Formula & Symmetry & Case & Theory & Remark & Result \\
\hline
Ti(NMe2)4 adsorbed on bare Ir(111) & - & coverage 0.98 per nm², intact & r2SCAN+rVV10 & this method missed its lab check & adsorption energy (negative if bound) -3.65 eV \\
amorphous oxide of In and Zn in the atomic ratio 1:3 & - & O atom (bonded to 1 In and 3 Zn at 1.92 to 2.33 Å), defect-free, quenched sample 3 & r²SCAN & such values missed their lab check; a learned potential made the glass & quadrupole coupling C_Q of ¹⁷O 1.91 MHz; field-gradient asymmetry η 0.38 \\
α-cristobalite SiO2(101) with 4.9 single silanols per nm² & - & etch step (*O)Si(CH3)3 + H2O(g) → *OH + Si(CH3)3(OH)(g) (H2O breaking the last Si-O back bond), 1.63 nm² cell & transition-state theory on r2SCAN+rVV10 & this method missed its lab check on barriers & log10 of the rate of crossing the barrier in s⁻¹ (from the gas at 1 Torr, per free site, 25 °C) -16.8; log10 of the rate of crossing the barrier in s⁻¹ (from the gas at 1 Torr, per free site, 250 °C) -9.2; log10 of the rate of crossing the barrier in s⁻¹ (from the gas at 1 Torr, per free site, 600 °C) -5.0; log10 of the rate constant of crossing the barrier in s⁻¹ (from the adsorbed state, 25 °C) -15.9; log10 of the rate constant of crossing the barrier in s⁻¹ (from the adsorbed state, 250 °C) -3.8; log10 of the rate constant of crossing the barrier in s⁻¹ (from the adsorbed state, 600 °C) 2.5 \\
CO adsorbed on the clean Ni(111) surface & - & coverage 1.20 per nm², intact & vdW-DF2 & - & shortest bond from adsorbate C to surface Ni 2.00 Å \\
gaseous WOF2 & - & 10 Pa in 100 Pa of N2 & unimolecular rate theory on r2SCAN-D4//PBE0-D3(BJ) & the same calculation in ωB97M-V missed its lab check on main-group rates; the fastest channel needs a change of spin, so may be far slower & log10 of an upper bound on the total one-step unimolecular decomposition rate in s⁻¹ (100 °C) -67.4; log10 of an upper bound on the total one-step unimolecular decomposition rate in s⁻¹ (200 °C) -50.4; log10 of an upper bound on the total one-step unimolecular decomposition rate in s⁻¹ (300 °C) -39.3; log10 of an upper bound on the total one-step unimolecular decomposition rate in s⁻¹ (400 °C) -31.6 \\
gas-phase negative ion formation via e⁻ + GaCl$_2$Br → GaCl$_2$⁻ + Br & - & - & PBE0-D3(BJ)//ωB97X-D3(BJ) & not checked against measurements & thermochemical threshold energy at 0 K 0.54 eV \\
N occupying the oxygen site in amorphous 5:1:6 In-Ga-Zn oxide & - & at an O site originally bonded to Zn at 2.02 Å, In at 2.14 Å, Zn at 2.24 Å, In at 2.36 Å & r²SCAN & a learned potential made the glass; not checked against measurements, and a related check on crystals missed; a single hole may be bound too weakly; one site in one model & effective correlation energy U -0.32 eV \\
the gas-phase dissociative electron attachment e⁻ + CF3CH2CH3 → CF3CH2CH2 + H⁻ & - & parent molecule: 1,1,1-trifluoropropane & ωB97M-V//ωB97X-D3(BJ) & not checked against measurements & thermochemical threshold energy at 0 K 3.59 eV \\
gallium mononitride & P6$_3$mc & Mn substituting for Ga at a mixed (a+c) threading dislocation, Burgers vector 1/3⟨11-23⟩, line along [0001], glide plane (1-100), lowest core structure found, one defect per 10.4 Å of line & r²SCAN & - & distance from Mn to its nearest atom (at the core, charge 0) 1.84 Å; Löwdin charge of Mn (at the core, charge 0) 1.33 e; Hirshfeld moment of Mn (at the core, charge 0) 3.53 μB; distance of its best site from the core's centre (charge 0) 4.3 Å; excess Voronoi volume of its best site in the clean core (charge 0) 8.5 % \\
free-standing wz-ZnO(0001) (bulk space group P6_3mc, thickness of 4 cation layers) & - & bare, faces named by its polarization as cut & r2SCAN+rVV10 & not checked against measurements; the film left that phase as it relaxed, and what it became depends on the search; the k-mesh can miss a band edge & ionisation energy (polarization's positive face) 5.30 eV; ionisation energy (polarization's negative face) 5.30 eV; electron affinity (polarization's positive face) 3.66 eV; electron affinity (polarization's negative face) 3.66 eV; computed band gap (counting any surface states) 1.6 eV \\
first intermediate in the aqueous cleavage of the Si-N bond of Si(OSiH3)3-NHSiH3 (a cluster model of silicon oxynitride) by water (helped by H3PO4) & - & 3 further explicit waters, etchant at 1 mol/L, associative path; at this point: adduct & B3LYP-D4/C-PCM & - & Si-N distance (bond to the leaving group) 1.958 Å \\
the aqueous cleavage of the Si-O bond of Si(OSi(OH)3)F2-OSi(OH)3 (a cluster model of SiO2) by F⁻ & - & 3 further explicit waters, etchant at 1 mol/L, associative path & PBE0-D3(BJ)/SMD//B3LYP-D4 & this method missed its lab check & Gibbs energy of the reactant complex relative to the separated reactants (25 °C) -15.2 kJ/mol; Gibbs energy of the first transition state relative to the separated reactants (Si-F forms, 25 °C) 5.0 kJ/mol; Gibbs energy of the first intermediate relative to the separated reactants (adduct, 25 °C) -14.7 kJ/mol; Gibbs energy of the second transition state relative to the separated reactants (Si-O forms, 25 °C) 19.5 kJ/mol; Gibbs energy of the second intermediate relative to the separated reactants (adduct, 25 °C) 13.5 kJ/mol; Gibbs energy of the third transition state relative to the separated reactants (2 H transfers, 25 °C) 39.4 kJ/mol \\
amorphous SiOCN containing 11 atomic percent hydrogen (modeled as Si$_{40}$O$_{40}$N$_{18}$C$_{10}$H$_{14}$) & - & reaction Si-C + H2O → Si-OH + H-C of one molecule with one Si-C bond, at one 1.88 Å bond picked as typical, with the attacked Si bonded to 2 O, 1 N and 1 C, and the leaving C to 4 Si at angles of 105°, 111° and 122° to the bond & r2SCAN on r2SCAN+rVV10 geometries & the same calculation in r2SCAN+rVV10 missed its lab check on reaction energies; the glass is a bond-switching model; other bonds change too & reaction energy (from the free gas and the empty glass, negative if favourable) -0.08 eV \\
amorphous InGaZnO4 with 6.9 OH per nm² & - & O atom (in CH4GaO; bonded to H and Ga, and to Ga of the surface) of the adsorbed product of the step O-GaMe2* + H2O → O-GaMe(OH)* + CH4 (earlier: GaMe3 binds at O-H and loses Me as CH4), coverage 0.86 per nm² & r2SCAN on r2SCAN+rVV10 geometries & one small patch, and a learned potential made the glass; the surface is metastable, as it has a lower form; the product may have lower forms & Bader charge of O (ground state) -1.27 e; Bader charge of O (with the core hole, counting its charge) -0.82 e; adsorbate's gain of Bader electrons with the core hole (which overstates the charge transfer) 0.25 \\
amorphous MoO3 with 4.1 OH per nm² (a model of molybdenum's native oxide) & - & reaction O-H* + MoCp2H2 → O-MoH2(C5H5)* + CpH (MoCp2H2 = bis(cyclopentadienyl)dihydridomolybdenum), 1.46 nm² cell & r2SCAN+rVV10 & one patch of a glass that a learned potential made & length of the new Mo-O bond in the product 1.93 Å \\
gallium monophosphide & F$\bar{4}$3m & Al_Ga at the (111) CTB, a rotation twin, charge 0 & r2SCAN (VASP) & - & relaxation volume (far from the fault) 0.1 Å³ \\